gas-phase dissociative ionization e⁻ + AcOMe → CH3OCO + CH3⁺ + 2 e⁻, parent molecule: methyl acetate | PBE0-D3(BJ)//ωB97X-D3(BJ) | minimum energy thermochemically required for the reaction at 0 K: 13.95 eV
gas-phase dissociative electron attachment e⁻ + SnCl4(NHMe2) → SnCl3(NHMe2) + Cl⁻ | r²SCAN-D4//ωB97X-D3(BJ) (remark: not checked against measurements) | minimum energy thermochemically required for the reaction at 0 K: -0.28 eV
gas-phase dissociative ionization e⁻ + Si(OMe)4 → Si(OMe)3⁺ + OCH3 + 2 e⁻ | B2GP-PLYP-D3(BJ)//ωB97X-D3(BJ) (remark: not checked against measurements) | minimum energy thermochemically required for the reaction at 0 K: 11.29 eV
gas-phase dissociative electron attachment e⁻ + SiCl3(dmp) → SiCl2(dmp)⁻ (as loosely held pieces) + Cl, dmp: 3-dimethylaminopropyl | ωB97M-V//ωB97X-D3(BJ) (remark: not checked against measurements) | minimum energy thermochemically required for the reaction at 0 K: 2.58 eV
gas-phase dissociative electron attachment e⁻ + FeCpH(CO) → FeCpH⁻ + CO | r²SCAN-D4//ωB97X-D3(BJ) (remark: not checked against measurements) | minimum energy thermochemically required for the reaction at 0 K: 0.75 eV
appearance of Br⁺ from gaseous RhClBr2 under electron impact (co-products: RhClBr + 2 e⁻) | CCSD(T)//ωB97X-D3(BJ) (remark: not checked against measurements; a ground state's spin is unsure) | minimum energy thermochemically required for the reaction at 0 K: 13.44 eV
gas-phase ion-pair formation e⁻ + Mo(MeCp)(NO) → Mo(MeCp)⁺ + NO⁻ + e⁻ | ωB97M-V//ωB97X-D3(BJ) (remark: not checked against measurements; a ground state's spin is unsure) | minimum energy thermochemically required for the reaction at 0 K: 8.66 eV
electron-induced heterolysis NiBr(NH2) → NiBr⁺ + NH2⁻ in the gas phase | ωB97M-V//ωB97X-D3(BJ) (remark: not checked against measurements; a ground state's spin is unsure) | minimum energy thermochemically required for the reaction at 0 K: 11.29 eV
the gas-phase dissociative ionization e⁻ + AlH2Et → AlHEt + H⁺ + 2 e⁻ | r²SCAN-D4//ωB97X-D3(BJ) (remark: not checked against measurements) | minimum energy thermochemically required for the reaction at 0 K: 17.02 eV
gas-phase ion-pair formation e⁻ + CH2=C=O → CHCO⁺ + H⁻ + e⁻, parent molecule: ketene | r²SCAN-D4//ωB97X-D3(BJ) (remark: not checked against measurements) | minimum energy thermochemically required for the reaction at 0 K: 13.46 eV
gas-phase DEA reaction TiHF + e⁻ → TiF⁻ + H | r²SCAN-D4//ωB97X-D3(BJ) (remark: not checked against measurements) | minimum energy thermochemically required for the reaction at 0 K: 2.02 eV
gas-phase dissociative ionization e⁻ + Ti(OtBu) → Ti + OtBu⁺ (rearranged) + 2 e⁻ | ωB97M-V//ωB97X-D3(BJ) (remark: not checked against measurements; a ground state's spin is unsure) | minimum energy thermochemically required for the reaction at 0 K: 9.81 eV